Computed values

## antifluorite Mg$_{2}$Si (110)/rhombohedral RbLaO$_{2}$ (0001) heterojunction, fit 4
r²SCAN+rVV10 with HSE06 band edges results
valence-band offset (Mg$_{2}$Si minus RbLaO$_{2}$): -0.102 eV
conduction-band offset (Mg$_{2}$Si minus RbLaO$_{2}$): -4.31 eV

## Cmcm CaSO4(001) on P63mc AlN(10-10)
r²SCAN+rVV10 with HSE06 band edges results
valence-band offset (CaSO$_{4}$ minus AlN): -2.33 eV
conduction-band offset (CaSO$_{4}$ minus AlN): 0.247 eV

## Ir(001) on InTaO4(010) (wolframite structure)
r²SCAN+rVV10 results
remark: this method failed a lab check: a work of adhesion's change between two substrates
interface separation energy: 1.82 J/m^2
work of adhesion (capped at twice the metal surface energy): 1.82 J/m^2
contact angle: 119 deg

## Ga$_{8}$As$_{7}$N (space group F-43m)
r²SCAN results
volume per atom: 21.1 Å³ per atom

## W on Ga2AsSb(001)
r²SCAN with HSE06 band edges results
remark: this method failed a lab check: a barrier's change between two contacts on one III–V crystal; this method failed a lab check: a barrier's change between two nitrides or other such compounds on Si or Ge
E$_{c}$ − E$_{F}$ at the interface: 0.170 eV
E$_{F}$ − E$_{v}$ at the interface: 0.242 eV

## PtTeS/MoTe$_{2}$ heterobilayer
r²SCAN+rVV10 with HSE06 band edges results
remark: unreliable, as it has next to no gap
conduction-band offset (PtTeS minus MoTe$_{2}$): -1.16 eV

## Al0.4375Ga0.5625N/In0.125Ga0.875N on GaN(0001)
HSE06 + spin-orbit coupling results
conduction-band offset (In$_{0.125}$Ga$_{0.875}$N minus Al$_{0.4375}$Ga$_{0.5625}$N): -0.846 eV
calculated bandgap of Al$_{0.4375}$Ga$_{0.5625}$N: 4.00 eV
calculated bandgap of In$_{0.125}$Ga$_{0.875}$N: 2.75 eV

## cubic CoAl (100) on top of rhombohedral GaF$_{3}$ (11-20), fit 2
r²SCAN+rVV10 with HSE06 band edges results
remark: this method failed a lab check: a barrier's change between two metals on one substrate
E$_{c}$ − E$_{F}$ at the interface: 1.43 eV
E$_{F}$ − E$_{v}$ at the interface: 6.33 eV

## Ru2Si on Si(110)
r²SCAN with HSE06 band edges results
E$_{c}$ − E$_{F}$ at the interface: 0.705 eV
E$_{F}$ − E$_{v}$ at the interface: 0.414 eV

## Pm-3m SmRh(111) on F-43m AlSb(111)B, fit 2
r²SCAN+rVV10 results
minimum distance across the interface d$_{min}$: 2.37 Å
interface dipole potential step ΔV: -1.42 eV

## rock-salt LiI (110)/post-perovskite CaPtO$_{3}$ (110) heterojunction
r²SCAN+rVV10 with HSE06 band edges results
valence-band offset (LiI minus CaPtO$_{3}$): -0.368 eV
conduction-band offset (LiI minus CaPtO$_{3}$): 1.49 eV

## Pnnm NiSb2(101) on I4/mmm SnF4(001)
r²SCAN+rVV10 with HSE06 band edges results
remark: this method failed a lab check: a barrier's change between two metals on one substrate
E$_{c}$ − E$_{F}$ at the interface: 0.0222 eV
E$_{F}$ − E$_{v}$ at the interface: 5.52 eV